DFT results

We ran DFT-r2SCAN on SrPbSO$_6$ (P312, no. 149) and found that its ε$_s$ is 14.6.
When MgCd$_2$S$_3$ (P3m1, no. 156) (-3% biaxial strain parallel to (0001)) is calculated with DFT-r2SCAN, the ε$_s$ is 7.7.